Simulation summary

formula & symmetry & functional & calculated E_gap [eV] & measured \\
\hline
hexagonal yttrium(III) oxide & P-3m1 & PBE0 & 6.47 & Y2O3 (Ia-3): band gap 5.6 eV (approximate value) \\